First-principles data

Task: estimate the DFT (r2SCAN) result for Cu substituting for Au in La2Au (Pnma) (1 in 8).
Answer: density of states within about 0.4 eV of the Fermi energy 0.904 states/eV per atom

Task: estimate the hybrid DFT (HSE06) result for an Al_Cu⁰ center in V₂CuAl (P4/mmm, tetragonal) (32-atom cell).
Answer: density of states within about 0.4 eV of the Fermi energy 0.541 states/eV per atom